Calculated properties

formula; method; remark; harmonic ΔG_ads at 200 °C, 10 Pa [eV]; harmonic ΔG_ads at 300 °C, 10 Pa [eV]; harmonic ΔG_ads at 400 °C, 10 Pa [eV]
CH2NH adsorbed on the Al-terminated Ni2Al3(10-11) surface; rev-vdW-DF2; this method missed its lab check on binding energies; -1.28; -1.01; -0.74